Calculated properties

Crystal; Space group; Case; Method; Computed smallest direct gap [eV]
MoWS3Se; P3m1, #156; -3.6% strain along the [0001] axis, no transverse cell relaxation; HSE06@PBE; 1.948